Simulation summary

We ran r2SCAN+rVV10 on the band of the bend of SiH bonded to Ge and two Si (2 modes per cell) at the reacting site before the step GeH3* → GeH* + H2(g) (at two bonded surface atoms (Ge-GeH3 and Ge-H)) on otherwise H-covered Si(110) (1.3 nm² cell) (remark: not checked against measurements; this method's intensities are noisy on Si and Ge, and weak ones by twofold or more) and found that its IR intensity per cell with the field normal to the surface is 0.7 km/mol.
When the band of the torsion of CH3 bonded to N (3 modes per cell) at the reacting site after the step O-H* + HfCp(NMe2)3 → O-Hf(C5H5)(NMe2)2* + HNMe2 on OH-terminated α-cristobalite SiO2(101) with 4.9 single Si-OH groups per nm² (1.6 nm² surface cell) is calculated with DFT (PBEsol) (remark: not checked against measurements; the product may have lower forms; less sure, as it couples to atoms that were held), the IR intensity per cell with the field normal to the surface is 19 km/mol.